Simulation summary

## rhombohedral NaZr8TaC8Bi2 [R-3m, No. 166]
r2SCAN results
ΔH_f: -0.85 eV/atom

## Zn11Fe6Ti6O32 [R-3m]
r2SCAN+U results
ΔH_f: -2.21 eV/atom

## cubic TbCu4Ag [F-43m, No. 216]
r2SCAN results
ΔH_f: -0.24 eV/atom

## orthorhombic Y5Ni10Al2 [Imm2, No. 44]
r2SCAN results
ΔH_f: -0.42 eV/atom

## Cs3K(SO4)Te [P21/m]
HSE06 results
ΔH_f: -1.69 eV/atom

## triclinic CuMo2O6 [P-1, No. 2]
r2SCAN+U results
ΔH_f: -1.65 eV/atom

## β-ZrMo2O8
r2SCAN results
ΔH_f: -2.54 eV/atom

## tetragonal TiNb2Al3 [P4/mmm, No. 123]
r2SCAN results
ΔH_f: -0.39 eV/atom

## orthorhombic SnO [Cmcm, No. 63]
HSE06+D3 results
ΔH_f: -1.20 eV/atom
observed: SnO (tetragonal, P4/nmm): formation enthalpy -286 kJ/mol

## monoclinic Pa2O3(OH)4·5H2O [C2, No. 5]
r2SCAN+rVV10 results
ΔH_f: -1.70 eV/atom

## orthorhombic VOsB4 [Pmma, No. 51]
r2SCAN results
ΔH_f: -0.42 eV/atom

## orthorhombic Hf3Si3As2Te [Pnma, No. 62]
r2SCAN results
ΔH_f: -0.68 eV/atom

## trigonal Pt2B [P-3m1, No. 164]
r2SCAN+rVV10 results
ΔH_f: -0.17 eV/atom

## tetragonal TaW8Re4Si26 [I4/m, No. 87]
r2SCAN results
ΔH_f: -0.30 eV/atom

## rhombohedral CaAl2Si2As2 [R-3m, No. 166]
HSE06+D3 results
ΔH_f: -0.57 eV/atom

## akimotoite (MgSiO3) [R-3, No. 148]
r2SCAN results
ΔH_f: -2.96 eV/atom
observed: formation enthalpy -1486.6 kJ/mol (ilmenite, 298 K)

## Hf12Pb5B6Bi4 [P-62m]
PBEsol results
ΔH_f: -0.43 eV/atom

## orthorhombic Zr4Si3As4Te [Pmm2, No. 25]
r2SCAN results
ΔH_f: -0.86 eV/atom

## orthorhombic Nb5MoC6 [Pmma, No. 51]
r2SCAN results
ΔH_f: -0.52 eV/atom

## orthorhombic AgCu2PS4 [Pmn21, No. 31]
r2SCAN results
ΔH_f: -0.34 eV/atom

## RhCuAs [P4/nmm]
r2SCAN results
ΔH_f: -0.17 eV/atom

## triclinic La2Mo2O9 [P-1, No. 2]
r2SCAN+U results
ΔH_f: -2.82 eV/atom

## NaLiBi2O6 [P21/c]
HSE06 results
ΔH_f: -1.07 eV/atom

## orthorhombic LaLuSe3 [Pnma, No. 62]
r2SCAN+rVV10 results
ΔH_f: -2.21 eV/atom

## cubic Co2SiO4 [Fd-3m, No. 227]
r2SCAN+U results
ΔH_f: -2.05 eV/atom
observed: Co2SiO4 (Pnma): formation enthalpy -353 kcal/mol (single crystal, 298 K)

## cubic La3Pd3O11 [Pn-3, No. 201]
r2SCAN results
ΔH_f: -1.97 eV/atom

## KSbTe3O12·H2O [P1]
r2SCAN results
ΔH_f: -1.20 eV/atom

## Ti2TaC2N [P-3m1]
r2SCAN results
ΔH_f: -1.24 eV/atom

## monoclinic KYbP2O7·2H2O [P21/c, No. 14]
r2SCAN results
ΔH_f: -2.18 eV/atom

## tetragonal HfNTe [P4/nmm, No. 129]
r2SCAN results
ΔH_f: -1.21 eV/atom

## Cs2WO4 [C2]
r2SCAN+rVV10 results
ΔH_f: -2.39 eV/atom

## SiTe2 [I41/a]
r2SCAN+rVV10 results
ΔH_f: -0.02 eV/atom